Calculated properties

Within HSE06, a 2D form of vanadium(III) oxybromide (remark: doubtful: this k-mesh is coarse for a metal) is found to have an ionization potential of 6.92 eV.
Within PW91, a 2D form of ordered MoSeS<sub>0.5</sub>Te<sub>0.5</sub> (remark: doubtful) is found to have an ionization potential of 4.93 eV.
Within HSE06@PBE, a 2D form of BiS<sub>3</sub>Sb (biaxially strained in plane by +3%) (remark: doubtful) is found to have an ionization potential of 6.63 eV.
Within PBE+D3(BJ), a 2D form of Cd<sub>2</sub>ISb (remark: doubtful) is found to have an ionization potential of 4.04 eV.
A 2D form of ordered AlSe<sub>0.5</sub>S<sub>0.5</sub> was studied in PBEsol (remark: doubtful), where its ionization potential equals 6.03 eV.
A 2D form of platinum diselenide was studied in PBE, where its ionization potential equals 5.73 eV.
Within PBE, a 2D form of C<sub>2</sub>SbV (remark: doubtful) is found to have an ionization potential of 5.84 eV.
Within PBE, a 2D form of MnNiP<sub>2</sub>S<sub>6</sub> (uniaxial strain ε<sub>xx</sub> = +2%, x ∥ shortest lattice vector) is found to have an ionization potential of 5.35 eV.